Simulation summary

r²SCAN ΔSCF run on TaN(001)–amorphous HfO₂–TaN(001) junction with O added at an areal density of 4.8 nm⁻², Ta atom (bonded to 1 H at 1.88 Å, 1 O at 2.06 Å and 5 N at 2.11 to 2.40 Å; bonded to the added H; 0.4 Å outside the electrode's outer plane) at H on O's site (1.9 Å into the amorphous HfO2 from the electrode's outer plane) in a stack (remark: atoms' shifts narrowly missed their lab check; one small model of the interface; the stack has a lower, rebuilt form; includes a wider rearrangement of the stack; atoms move off their sites) finished: Ta 4f BE shift vs. the same atom without the defect = -0.52 eV